Ag3O4(010) [P21/c] (film 13.8 angstroms in thickness) was studied in PBE+D3(BJ) (remark: doubtful: it includes the strain energy of another functional's geometry), where its surface energy per unit area equals 1.23 J m-2. Within SevenNet-0 (machine-learned potential), hcp Ag(0001) [P63/mmc] (film 19.1 angstroms in thickness) is found to have a surface energy per unit area of 0.72 J m-2. In experiments on Ag (Fm-3m), the mean surface energy is 1.13 J/m².